Within DFT-LDA, PbIr (No. 191) is found to have a density of states within about 0.2 eV of the Fermi level of 0.397 states/eV per atom.
Within GGA-PBEsol, NiSi2 (Fm-3m) (-1.5% uniaxial strain along [001]) (remark: without LO-TO splitting) is found to have a highest zone-center phonon frequency of 348 cm⁻¹.
Within PET-OMAD-S (machine-learned potential), ZrHf<sub>4</sub>N<sub>5</sub> (No. 87) (+1.6% biaxial strain in the (001) plane) is found to have an energy relative to the unstrained cell of 11.15 meV/atom and a mean in-plane stress, positive in tension of 9.296 GPa.
Within GGA-PBE, CdMgS<sub>2</sub> (No. 156) (+0.5% uniaxial strain along [1-100]) is found to have a lattice constant a of 4.136 Å, a lattice constant c of 6.665 Å, a density of 3.390 g/cm³, a mean distance to the nearest neighbour of 2.494 Å, a shortest distance from Cd to its first shell of neighbours of 2.550 Å and a longest distance from Cd to its first shell of neighbours of 2.569 Å.
Zn<sub>3</sub>Mg<sub>2</sub>S<sub>4</sub>Se (No. 160) was studied in optB86b-vdW, where its volume equals 21.6 Å³ per atom.
Within BLYP, Ba4MgZr5O15 (Cmmm) (remark: doubtful: it includes the strain energy of another functional's geometry) is found to have a formation energy of -3.39 eV per atom.
rock-salt InAs (Fm-3m) was studied in MACE-MPA-0 (machine-learned potential), where its bulk modulus equals 63 GPa. Experimentally, it has a bulk modulus of 40.6 GPa (rock-salt, high-pressure phase, extrapolated to zero pressure, EDXD).
Within r2SCAN meta-GGA, Rb<sub>3</sub>B<sub>2</sub>V<sub>3</sub>O<sub>12</sub> (No. 157) is found to have a calculated gap between filled and empty bands at the mesh's k-points, which can be wider than the band gap (0 if under 0.1 eV) of 1.75 eV.